Calculated properties

Formula & Space group & Method & Remark & Heat of formation [eV/atom] \\
\hline
Ag2CuAsO4 & I-4 & MS2 & doubtful: it includes the strain energy of another functional's geometry & -0.63 \\